1. an O vacancy near the interface of amorphous Al2O3 on β-Ga2O3(-201), 1.0 Å into the amorphous Al2O3 from interface 2: r²SCAN (remark: one site in one model; shallow levels aren't counted; a lower structure may be missing) stable charge across the gap of β-Ga2O3 2 e